Simulation summary

Formula, Symmetry, Method, Result
As2S7, No. 44, r2SCAN+rVV10, bulk modulus 15 GPa
Sc5Pd4Pt5ZnSn4(100) surface, No. 44, r²SCAN, surface energy 1.20 J/m2